Simulation summary

Calculations on the aqueous cleavage of the Si-O bond of Si(OSiH3)2(OH)-OH (a cluster model of SiO2) by two HF (3 further explicit waters, etchant at 1 mol/L, its parts already together, associative path) with LC-ωPBE-D3(BJ)/SMD//B3LYP-D4 (remark: this method missed its lab check; the change with temperature is unreliable) yield a log10(k_Eyring/s⁻¹) per bond at 80 °C with 1 mol/L pre-associated etchant of 1.3. Calculations on the aqueous cleavage of the In-N bond of In(OH)2(H2O)-NH2 (a cluster model of InN) by HCl (3 further explicit waters, etchant at 1 mol/L, its parts already together, a path on which the metal first binds the new group) with r2SCAN-D4/SMD//B3LYP-D4 (remark: this method missed its lab check; the change with temperature is unreliable; the metal has fewer neighbors than in many solids, so may react far more easily than its film; the metal may hold too few waters; ωB97M-V's barriers on metals are below measured ones) yield a log10(k_Eyring/s⁻¹) per bond at 80 °C with 1 mol/L pre-associated etchant of 5.1.